We ran MACE-MPA-0 (machine-learned potential) on Ga2PN (Ima2) (ordered, space group C2) and found that its energy relative to the P-4m2 ordering is 8.889 meV/atom.
We ran PW91 on Mg2SSe (Ima2) and found that its energy relative to the P-4m2 ordering is 1.166 meV/atom.
We ran HSE06 hybrid DFT on Al2PAs (R3m) (remark: doubtful: it includes the strain energy of another functional's geometry) and found that its energy relative to the P-4m2 ordering is 1.526 meV/atom.
When ZnCdS2 (R3m) is calculated with MACE-MPA-0 (machine-learned potential), the energy relative to the P-4m2 ordering is 14.77 meV/atom.